Within r2SCAN+rVV10, VRb2CsSe3S (No. 36) is found to have a mean atomic volume of 34 Å³ per atom.

GaRbPo2 (No. 140) was studied in r2SCAN meta-GGA, where its net magnetization equals 0.0 μB/atom.